Simulation summary

Formula & Symmetry & System & Theory & Remark & Substitutional energy [eV] \\
\hline
Cu2ZnSnSe4 & I-42m & Bi substituting for Sn, 1 in 4 & vdW-DF-cx & doubtful: it includes the strain energy of another functional's geometry & 0.88 \\
tetragonal Li4NF & I41/a & oxygen at the nitrogen position, sublattice concentration 1/8 & GGA-PBE & doubtful: it includes the strain energy of another functional's geometry & -2.31 \\
trigonal ordered MoSe1.5Te0.5 & P3m1 & vanadium at the molybdenum position (next to 3 Se and 3 Te), sublattice concentration 1/8 & DFT-LDA & doubtful: it includes the strain energy of another functional's geometry & -0.01 \\
monoclinic ZrSnSSe3 & Cm & niobium at the zirconium position (site 2 of 2), sublattice concentration 1/6 & PET-OMat-S+D3(BJ) (machine-learned potential) & - & 1.83 \\